Ru (P6₃/mmc), decohesion at a (0001) layer of aluminum atoms substituting for ruthenium, Γ_Al = 5.26 nm⁻² (1 per 3 primitive 2D cells), cell charge q = 0, cleaved between atomic planes spaced by 2.13 Å / r2SCAN meta-GGA / decohesion stress at 2.2 Å opening without atomic relaxation: 6.16 GPa